Crystal & Space group & Functional & a-axis length [angstrom] & Unit-cell edge length c [angstrom] & D$_{calc}$ [g cm⁻³] & Mean nearest-neighbour (NN) spacing [angstrom] \\
\hline
rhombohedral ordered Sn$_{1.5}$Ge$_{1.5}$N$_{4}$ & R-3m & DFT (r2SCAN) & 6.091 & 15.10 & 7.045 & 2.036 \\